Simulation summary

Ba4Si7Ge (C2)
functional: PBEsol
ρ_calc: 4.495 g/cc
average distance from each atom to its closest neighbor: 2.669 Å
length of lattice vector a: 6.537 Å
b lattice parameter: 14.15 Å
length of lattice vector c: 6.539 Å
β angle of the conventional unit cell: 90.97 °

VTiO4 (Cmmm, #65)
functional: PBE
electronic density of states near the Fermi level (within about 0.2 eV): 0.462 states/eV per atom
spin polarization near EF: 99.71 %
largest single-site spin moment (m_max): 0.912 Bohr magnetons

GaMnGe(0 0 1) (P4/nmm, #129), 17.6-Å-thick slab
functional: LDA
remark: doubtful: it includes the strain energy of another functional's geometry
surface formation energy: 1.61 J/m^2

Zr3HfCN3 (Pmmm, #47), V_Hf^{×}, 32-atom supercell, referenced to the pure elements
functional: r2SCAN
formation enthalpy: 3.00 eV

Al6PAs5 (Cm), neutral As vacancy (site 1 of 5), 24-atom cell, from the pure elements
functional: PBE
formation enthalpy: 3.84 eV

CdCs4AsP(11-20) (R3m, #160), 15.5-Å-thick slab
functional: r2SCAN
average distance from each atom to its closest neighbor: 3.083 Å
extent of the slab's atomic coordinates along the surface normal: 12.95 Å
minimum interatomic distance: 2.392 Å

AlPdY (P31m, #157), Li_Pd (9-fold site), on 1 of 9 sublattice sites
functional: PBEsol
length of lattice vector a: 7.028 Å
length of lattice vector c: 4.098 Å
mean dopant–neighbour distance over the 9 closest atoms: 2.931 Å
atomic volume change ΔΩ/Ω0: 0.719 %

scheelite-type WPbO4(0 0 1) (I41/a, #88), 14.9-Å-thick slab
functional: PBEsol
surface formation energy: 0.30 J/m^2

Si
functional: r2SCAN
bulk modulus K: 96 GPa
expt.: bulk modulus 99 GPa (diamond)

PbSi2Ge3 (I-4m2), (100) surface, 4.1 Å film
functional: PBE
surface formation energy: 0.60 J/m^2

Ga2NAs(11-20) (P3m1, #156), 5.4-Å-thick slab
functional: PBEsol+D3(BJ)
theoretical Eg: 0.56 eV

AlInNSb (R3m, #160)
functional: PBE+D3(BJ)
remark: doubtful
mean carrier speed at the Fermi energy: 4.397 10⁵ m/s